compound & symmetry & functional & computed band gap [eV] \\
\hline
hexagonal Pd$_{6}$BiAs$_{2}$ & P$\bar{6}$2m, No. 189 & DFT-r2SCAN & 0.00 \\
triclinic Mg$_{8}$InTe$_{6}$Se$_{3}$ & P1, No. 1 & HSEsol & 1.06 \\
triclinic MoCd$_{7}$As$_{15}$Se & P1, No. 1 & DFT-HSE06 & 0.14 \\
triclinic PbBi$_{3}$Ge$_{5}$O$_{14}$(AsO$_{4}$) & P1, No. 1 & G0W0 with spin-orbit coupling & 4.00 \\
monoclinic BaCaSn$_{2}$ & P2$_{1}$/m, No. 11 & DFT-r2SCAN & 0.00 \\
rhombohedral InTa$_{4}$S$_{8}$ & R3m, No. 160 & DFT-r2SCAN & 0.14 \\
trigonal Ba$_{8}$Nb$_{7}$O$_{24}$ & P3m1, No. 156 & DFT-r2SCAN & 0.00 \\
monoclinic TiNb$_{2}$MoO$_{10}$ & P2/m, No. 10 & rev-vdW-DF2 & 1.68 \\